Computed values

SrIrO$_{4}$ (space group C2/c, #15) by r²SCAN -> separation of the two highest valence bands in the VBM spin channel 0.02 eV
Rb$_{4}$Pa$_{3}$UO$_{12}$ (space group Im$\bar{3}$m, #229) by r²SCAN -> separation of the two highest valence bands in the VBM spin channel 1.63 eV, energy spacing ΔE between the α- and β-spin valence-band tops 1.59 eV
K2UBrCl6 (space group P1) by r2SCAN+U -> separation of the two highest valence bands in the VBM spin channel 0.22 eV, energy spacing ΔE between the α- and β-spin valence-band tops 0.02 eV
Mg$_{9}$Fe$_{3}$Al$_{8}$Si$_{12}$O$_{48}$ (space group P1, #1) by r2SCAN+U -> separation of the two highest valence bands in the VBM spin channel 0.00 eV, energy spacing ΔE between the α- and β-spin valence-band tops 0.02 eV
CrTaF6 (space group Fm-3m) by r2SCAN+U -> separation of the two highest valence bands in the VBM spin channel 0.00 eV
Fe(H$_{3}$PO$_{4}$)$_{2}$(H$_{2}$PO$_{4}$)$_{2}$ (space group P$\bar{1}$, #2) by r2SCAN+U+rVV10 -> separation of the two highest valence bands in the VBM spin channel 2.35 eV, energy spacing ΔE between the α- and β-spin valence-band tops 1.46 eV
CeHCl$_{2}$ (space group P6$_{3}$/mmc, #194) by r2SCAN+rVV10 -> separation of the two highest valence bands in the VBM spin channel 0.00 eV
TlCeBr$_{4}$ (space group C2/c, #15) by r2SCAN+U -> separation of the two highest valence bands in the VBM spin channel 0.00 eV, energy spacing ΔE between the α- and β-spin valence-band tops 0.72 eV
inverse spinel cobalt gallate (space group Imma, #74) by r2SCAN+U -> separation of the two highest valence bands in the VBM spin channel 0.00 eV
NiZrF$_{6}$ (space group Fm$\bar{3}$m, #225) by r2SCAN+U -> separation of the two highest valence bands in the VBM spin channel 0.00 eV
CsNiH3 (space group P63/mmc) by r²SCAN -> separation of the two highest valence bands in the VBM spin channel 0.00 eV
BaMnS$_{3}$ (space group C2/c, #15) by r²SCAN -> separation of the two highest valence bands in the VBM spin channel 0.06 eV
alluaudite-like NaCo3(HAsO4)2(AsO4) by r2SCAN+U -> separation of the two highest valence bands in the VBM spin channel 0.00 eV
K$_{2}$Ag$_{2}$PuTe$_{4}$ (space group C2/m, #12) by r2SCAN+rVV10 -> separation of the two highest valence bands in the VBM spin channel 0.17 eV
La$_{3}$Fe$_{2}$Cr$_{2}$CmO$_{12}$ (space group Pmm2, #25) by r2SCAN+U -> separation of the two highest valence bands in the VBM spin channel 0.01 eV
Ba2ThRuO6 (space group C2/m) by r²SCAN -> separation of the two highest valence bands in the VBM spin channel 0.59 eV
GdP$_{5}$ (space group P2$_{1}$/m, #11) by r²SCAN -> separation of the two highest valence bands in the VBM spin channel 0.18 eV
Cs$_{2}$RbAmF$_{6}$ (space group R$\bar{3}$m, #166) by r²SCAN -> separation of the two highest valence bands in the VBM spin channel 0.00 eV
NiPd$_{2}$F$_{8}$ (space group C2/m, #12) by r2SCAN+U -> separation of the two highest valence bands in the VBM spin channel 0.00 eV
BaOsO$_{4}$I (space group C2/m, #12) by r2SCAN+rVV10 -> separation of the two highest valence bands in the VBM spin channel 0.75 eV
Rb3Sr2NpS6 (space group C2/m) by r2SCAN+rVV10 -> separation of the two highest valence bands in the VBM spin channel 0.20 eV
copper ultraphosphate (space group P$\bar{1}$, #2) by r²SCAN -> separation of the two highest valence bands in the VBM spin channel 0.00 eV, energy spacing ΔE between the α- and β-spin valence-band tops 0.72 eV
Na$_{4}$CoO$_{4}$ (space group P$\bar{1}$, #2) by r2SCAN+U -> separation of the two highest valence bands in the VBM spin channel 0.02 eV
Na$_{2}$Ca$_{3}$PaS$_{6}$ (space group C2/m, #12) by r²SCAN -> separation of the two highest valence bands in the VBM spin channel 2.23 eV, energy spacing ΔE between the α- and β-spin valence-band tops 2.17 eV